Calculated properties

compound  system  theory  remark  log10(s_r) at 300 °C, with s_r the reactive sticking coefficient without blocking by the layer
the reaction Rh(acac)(cod)* → Rh(cyclo[CH2CH2CHCHCH2CHCHCH])(acac)* + H* on Rh(111) precovered with 4.5 C2H5 per nm²  1.57 nm² cell, acac: acetylacetonate, cod: 1,5-cyclooctadiene  harmonic transition-state theory on optB88-vdW//rev-vdW-DF2  the same calculation in rev-vdW-DF2 missed its lab check on clean surfaces' barriers; any barrier to entering the layer is left out; may be too fast, as any rise to the separated fragments isn't counted  -3.6
the reaction Ru(chd)(CO)3* → Ru(cyclo[CH2CHCHCHCHCH])(CO)3* + H* on Ru(10-15) precovered with 5.9 NH per nm²  1.69 nm² cell, chd: 1,3-cyclohexadiene  harmonic transition-state theory on r2SCAN+rVV10//rev-vdW-DF2  the same calculation in rev-vdW-DF2 missed its lab check on clean surfaces' barriers; the layer rearranges into a higher form than its reference, and a lower one may exist; the search may have missed a lower arrangement of the layer; DFT didn't follow the whole path; may be too fast, as any rise to the separated fragments isn't counted  0.0
reaction MoH2(EtCp)2* → MoH2(cyclo[C(CHCH3)CHCHCHCH])(EtCp)* + H* on Mo(110) precovered with 9.1 H per nm²  cell cross-section 1.75 nm^2  harmonic transition-state theory on rev-vdW-DF2  this method missed its lab check on clean surfaces' barriers; may be too fast, as any rise to the separated fragments isn't counted  0.0
the reaction HCOOH* → HCO* + OH* on Ir(111) precovered with 1.9 hfac per nm²  1.61 nm² cell, hfac: hexafluoroacetylacetonate  harmonic transition-state theory on RPBE//rev-vdW-DF2  any barrier to entering the layer is left out  -16.5